AuSnO(BO3) [Cmcm] by r2SCAN+rVV10 → mass per unit volume 6.87 g/cm3, energy relative to competing phases 279 meV atom⁻¹, cohesive energy 5.07 eV atom⁻¹, Fermi-level density of states 0.03 per eV per atom
MnInMoO4 [Imma] by r2SCAN+U → mass per unit volume 6.10 g/cm3, energy relative to competing phases 45 meV atom⁻¹
calcium monophosphide [P63/mmc] by DFT (r2SCAN) → magnetic moment per atom 0.00 Bohr magnetons per atom
Mg5Si2O8F2 [P21/c] by DFT (r2SCAN) → mass per unit volume 3.21 g/cm3, energy relative to competing phases -3 meV atom⁻¹, cohesive energy 5.72 eV atom⁻¹ [experimental value: density 3.136 g/cm³ (chondrodite, 298 K, X-ray diffraction)]
Mo2Re2H3 (0 1 0) [Pbam] by DFT (r2SCAN) → work function Φ 4.22 eV
BaLaNbO5 [P21/c] by DFT (r2SCAN) → mean atomic volume 15.2 Å³ per atom
Cs2NiO3 [Cmcm] by hybrid DFT (HSE06) → largest site-resolved magnetic moment 1.98 Bohr magnetons, μ_0M_s 0.00 T
Mn2Ir3B2 [Cmmm] by DFT (r2SCAN) → mass per unit volume 13.94 g/cm3, cohesive energy 5.94 eV atom⁻¹, Fermi-level density of states 0.441 per eV per atom
ZnSc2CrO6 [C2/c] by r2SCAN+U → mean atomic volume 12.7 Å³ per atom
Ta2VO7 [Pnma] by r2SCAN+U+rVV10 (remark: the magnetic order is undecided) → largest site-resolved magnetic moment 0.85 Bohr magnetons, μ_0M_s 0.10 T, magnetic energy difference ΔE = E_other − EFM (lowest-energy other order) 0.0 meV per magnetic atom
Sr3Ti2TcO9 [C2/m] by r2SCAN+U → spin-spiral energy gain over the lowest collinear state 5.2 meV per magnetic atom, turn angle per unit length of the magnetic spiral 188 ° per nm, spin-spiral period 19 Å, deviation from collinearity of the nearest mutually rotated spins in the spin spiral 76 deg
Rb2TlGaO4 [I-4] by DFT (r2SCAN) → mass per unit volume 5.83 g/cm3, energy relative to competing phases 31 meV atom⁻¹, cohesive energy 3.76 eV atom⁻¹
TiNiGe (01-16) [P3m1], non-spin-polarized by DFT (r2SCAN) → surface energy γ 2.25 J m-2
FeBeSi [P63/mmc] by DFT (r2SCAN) → calculated bandgap energy 0.00 eV
CaCuN [P42/mmc], (101) surface by DFT (r2SCAN) → work function Φ 2.41 eV
SrInO2(NO2) [P-1] by DFT (r2SCAN) → calculated bandgap energy 2.34 eV
Cu2TiO3(SeO3) [P-1] by r2SCAN+rVV10 → mean atomic volume 11.9 Å³ per atom
Al(NO3)2F [P4bm] by r2SCAN+rVV10 → mass per unit volume 2.42 g/cm3, energy relative to competing phases -23 meV atom⁻¹, cohesive energy 4.39 eV atom⁻¹
Sn(OH)Br [R-3] by r2SCAN+rVV10 → mass per unit volume 3.77 g/cm3, energy relative to competing phases 53 meV atom⁻¹, cohesive energy 3.57 eV atom⁻¹
Fe14CoGaGe4 [I-4] by r2SCAN with spin-orbit coupling in second variation → r2SCAN orbital moment on the atom with the largest magnetic moment 0.066 Bohr magnetons
Ag2TaSbO6 (01-18) [R-3] by DFT (r2SCAN) → surface energy γ 1.08 J m-2
SrMnGa2O6 [I41/a] by r2SCAN+U → E_f -2.25 eV atom⁻¹
B7Se3 [C2/m] by hybrid DFT (HSE06) → calculated bandgap energy 0.50 eV
Hf2Ag3B3 [Amm2] by DFT (r2SCAN) → magnetic moment per atom 0.00 Bohr magnetons per atom